crystal	case	functional	remark	log10 of the fractional coverage of physisorbed or chemisorbed intact molecules in equilibrium with the gas at 250 °C, not counting reactions
a-SiO2 with an OH site density of 4.1 sites/nm²	tris(tert-butoxy)(hydroxy)silane adsorbed, 10 Pa gas pressure, 1.45 nm² cell	transition-state theory on r²SCAN+rVV10	not checked against measurements; one patch of a glass that a learned potential made; the slab has a lower form	-1.7